First-principles data

Cd2 S1 Se1 Te1 Zn1 (C2, No. 5) was studied in WC, where its m_h* (harmonic average over directions) equals 0.144 mₑ.
Within LDA+U, Cu1 O6 Sc3 (P-1, No. 2) (remark: doubtful) is found to have a m_h* (harmonic average over directions) of 1.129 mₑ.